First-principles data

Ba5Ru2O10 (space group P63/mmc) by r2SCAN -> shear modulus 37 GPa, Young's modulus 97 GPa
Hf5ZrN5 (space group C2/m) by r2SCAN -> shear modulus 142 GPa, Young's modulus 358 GPa
BiNiO3 (space group P2_1/c) by r2SCAN -> shear modulus 69 GPa, Young's modulus 179 GPa
Ti3C2S (space group P63/mmc) by r2SCAN -> shear modulus 156 GPa, Young's modulus 374 GPa
melilite-type Sr2MnSi2O7 by r2SCAN -> shear modulus 38 GPa, Young's modulus 101 GPa
RhCu7 (space group Fm-3m) by r2SCAN -> shear modulus 56 GPa, Young's modulus 153 GPa
AlV3O9 (space group C2/c) by r²SCAN+U -> shear modulus 35 GPa, Young's modulus 85 GPa
Nb2TeSe2 (space group P2_1/m) by r2SCAN -> shear modulus 40 GPa, Young's modulus 99 GPa